Computed values

[LDA] Mg3Al [Pm-3m, no. 221]: density of states within about 0.2 eV of the Fermi level = 0.402 states/eV per atom
[vdW-DF3-opt1] Hf4Cr [I4/m]: density of states within about 0.2 eV of the Fermi level = 1.248 states/eV per atom
[LDA] TiIr [Cmcm]: density of states within about 0.2 eV of the Fermi level = 0.899 states/eV per atom
[LDA] ScHf2N2 [Immm, no. 71]: density of states within about 0.2 eV of the Fermi level = 0.501 states/eV per atom
[vdW-DF-cx] Nb2MoRu [P4/mmm, no. 123]: density of states within about 0.2 eV of the Fermi level = 0.449 states/eV per atom, mean Fermi velocity = 5.697 10⁵ m/s
[TM] Ti2IrSi5 [C222, no. 21]: density of states within about 0.2 eV of the Fermi level = 0.466 states/eV per atom
[PBEsol] W2Nb5 [R-3m], on the lattice of Ta2Nb5: density of states within about 0.2 eV of the Fermi level = 1.096 states/eV per atom
[PBEsol] fluorite-type PtSn2 [Fm-3m], -2.4% biaxial strain in the (110) plane: density of states within about 0.2 eV of the Fermi level = 0.346 states/eV per atom, mean Fermi velocity = 8.441 10⁵ m/s, energy relative to the unstrained cell = 10.28 meV/atom, mean in-plane stress, positive in tension = -3.060 GPa
[BEEF-vdW] Ta2NbN3 [Cm]: density of states within about 0.2 eV of the Fermi level = 0.043 states/eV per atom
[LDA] La2RuAgC [P4/mmm, no. 123]: density of states within about 0.2 eV of the Fermi level = 0.541 states/eV per atom
[r²SCAN-L] ScZn5 [F-43m, no. 216], in the ScCu5 lattice: density of states within about 0.2 eV of the Fermi level = 0.375 states/eV per atom
[r²SCAN] orthorhombic Cu3Ge, uniaxial strain ∥ [001]: -1.5%: density of states within about 0.2 eV of the Fermi level = 0.255 states/eV per atom, energy relative to the unstrained cell = 0.887 meV/atom, uniaxial stress, positive in tension = -1.710 GPa
[r²SCAN+D3(BJ)] Zr3S3Se2Te [P3m1, no. 156], ε_biax = -2.4% in the (0001) plane: density of states within about 0.2 eV of the Fermi level = 0.181 states/eV per atom, energy relative to the unstrained cell = 11.39 meV/atom, mean in-plane stress, positive in tension = -3.227 GPa
[OFR2] HfZrCN [R3m, no. 160]: density of states within about 0.2 eV of the Fermi level = 0.241 states/eV per atom, mean Fermi velocity = 8.494 10⁵ m/s
[PBEsol] SrGe3Si [I4mm, no. 107]: density of states within about 0.2 eV of the Fermi level = 0.399 states/eV per atom, Drude plasma energy (mean over directions) = 6.251 eV, Drude plasma energy (in the basal plane) = 7.365 eV, Drude plasma energy (along c) = 2.953 eV, resistivity times mean free path, ρλ (mean over directions) = 11.56 10⁻¹⁶ Ω m², resistivity times mean free path, ρλ (in the basal plane) = 8.744 10⁻¹⁶ Ω m²
[r²SCAN+rVV10] Ba4Cu2Sb3P [Cm, no. 8]: density of states within about 0.2 eV of the Fermi level = 0.513 states/eV per atom
[MN15-L] Ta2Se [P4/nmm, no. 129], uniaxial strain ∥ [110]: -0.8%: density of states within about 0.2 eV of the Fermi level = 0.624 states/eV per atom
[r²SCAN] Hf4AgZn [P4/mmm, no. 123]: density of states within about 0.2 eV of the Fermi level = 0.523 states/eV per atom, Drude plasma energy (mean over directions) = 3.189 eV, Drude plasma energy (in the basal plane) = 3.470 eV, Drude plasma energy (along c) = 2.535 eV, resistivity times mean free path, ρλ (mean over directions) = 20.62 10⁻¹⁶ Ω m², resistivity times mean free path, ρλ (in the basal plane) = 17.98 10⁻¹⁶ Ω m²
[MS-B86bl] Ca2Rh3In [R-3m]: density of states within about 0.2 eV of the Fermi level = 0.671 states/eV per atom
[PBEsol] GaB2As2Sb [Imm2, no. 44]: density of states within about 0.2 eV of the Fermi level = 0.185 states/eV per atom
[SCAN] SrPt3In2 [P6/mmm, no. 191], in the SrPt3Al2 lattice (remark: doubtful): density of states within about 0.2 eV of the Fermi level = 0.285 states/eV per atom
[HISS] SrAu2Ga [C2/m, no. 12], in the SrCu2Ga lattice: density of states within about 0.2 eV of the Fermi level = 0.365 states/eV per atom, mean Fermi velocity = 9.001 10⁵ m/s
[LDA] TaW4 [R-3m, no. 166], ε_biax = +1% in the (11-20) plane: density of states within about 0.2 eV of the Fermi level = 0.398 states/eV per atom
[HSE06] Si2CGe [P6_3mc, no. 186], -2.25% biaxial strain in (0001), no Poisson relaxation: density of states within about 0.2 eV of the Fermi level = 0.147 states/eV per atom
[TM] CuZn3Te4 [P-43m, no. 215], ε_biax = +2% in the (110) plane (remark: doubtful: the k-mesh, or the interpolation on it, may be too coarse): density of states within about 0.2 eV of the Fermi level = 0.500 states/eV per atom
[LDA] Ag3BiTe4 [C2/m, no. 12]: density of states within about 0.2 eV of the Fermi level = 0.385 states/eV per atom
[optB88-vdW] VPd7 [I4/mmm, no. 139], uniaxial strain ∥ [110]: +1%: density of states within about 0.2 eV of the Fermi level = 0.999 states/eV per atom
[PBEsol] SrGa2H2 [P-3m1, no. 164]: density of states within about 0.2 eV of the Fermi level = 0.048 states/eV per atom, Drude plasma energy (mean over directions) = 1.706 eV, Drude plasma energy (in the basal plane) = 1.777 eV, resistivity times mean free path, ρλ (mean over directions) = 104.4 10⁻¹⁶ Ω m², resistivity times mean free path, ρλ (in the basal plane) = 100.1 10⁻¹⁶ Ω m²
[PBEsol] Hf3C [Immm, no. 71]: density of states within about 0.2 eV of the Fermi level = 0.821 states/eV per atom, mean Fermi velocity = 2.974 10⁵ m/s
[LDA] PdAu3 [Pmm2, no. 25] (remark: doubtful): density of states within about 0.2 eV of the Fermi level = 0.393 states/eV per atom, mean Fermi velocity = 7.567 10⁵ m/s
[SCAN] Sc2MgZn [P4/mmm]: density of states within about 0.2 eV of the Fermi level = 0.933 states/eV per atom
[r²SCAN] VAu5 [P4/mmm, no. 123] (remark: not the ground state; doubtful): density of states within about 0.2 eV of the Fermi level = 0.617 states/eV per atom